Simulation summary

[DFT (PBEsol)] triclinic Zr8TaW (P-1): mean interatomic distance between tantalum and its 8 nearest neighbouring atoms = 2.911 Å
[r2SCAN meta-GGA] orthorhombic Ta3Nb2Mo (Cmmm): mean interatomic distance between tantalum and its 8 nearest neighbouring atoms = 2.853 Å
[r2SCAN meta-GGA] monoclinic Ta5W (C2/m): mean interatomic distance between tantalum and its 8 nearest neighbouring atoms = 2.851 Å
[r2SCAN meta-GGA] Ti3TaNb2W3Al3 (Imm2): mean interatomic distance between tantalum and its 8 nearest neighbouring atoms = 2.772 Å